ZrTiN2 [R-3m], spin-orbit: if heavy
functional: r2SCAN meta-GGA
r2SCAN logarithmically averaged phonon energy ħω_log, with the spin-orbit coupling correction if any: 29.8 meV
clean-limit London penetration depth: 36 nm
ξ0 (clean limit, r2SCAN + any SOC correction): 45 nm
superconducting gap variation across the Fermi surface (r2SCAN, SOC-corrected where applicable): 37 %
λ × mean-squared phonon energy from r2SCAN (SOC correction included, if any): 1174 meV²

ThPt4Si [P6/mmm], (10-12) surface
functional: DFT (PBEsol)
work function: 4.56 eV

Rb2HgZn2GeTe6 [P21], (100) surface
functional: r2SCAN+rVV10
E_vac − E_VBM: 4.21 eV

Zn2CoO3 [Imm2]
functional: HSE06 hybrid DFT
calculated minimum direct energy gap: 2.13 eV

K2V3O8 [P4bm]
functional: HSE06 hybrid DFT
remark: the magnetic order is undecided
magnetization M: 0.08 μ_B/atom

HfVMo (031) surface [Imma]
functional: r2SCAN meta-GGA
work function: 3.65 eV

TiTa3O6 [R-3], spin-unpolarized
functional: HSE06 hybrid DFT
calculated bandgap: 1.31 eV

Sc2BiSb [R-3m], spin-orbit: if heavy
functional: the Boltzmann equation for a metal (on r2SCAN's electron-phonon coupling, with PBEsol's spin-orbit correction)
phonon contribution to the electrical resistivity at 300 K at the r2SCAN level, with any spin-orbit coupling (SOC) correction included: 21.94 micro-ohm cm
electrical resistivity due to phonon scattering at 300 K in the direction of highest conductivity (r²SCAN plus any spin-orbit coupling correction): 21.91 micro-ohm cm
maximum-to-minimum directional resistivity ratio from r2SCAN with any spin-orbit coupling correction: 1.00
electronic mean free path ℓ at T = 300 K from r²SCAN, with any spin–orbit coupling correction included: 23.2 nm
r2SCAN Drude scattering time τ of electrons at 300 K, including any SOC correction: 36.8 fs
ρ(300 K) for 8 nm × 8 nm wire (r2SCAN, SOC-corrected where applicable): 82.9 micro-ohm cm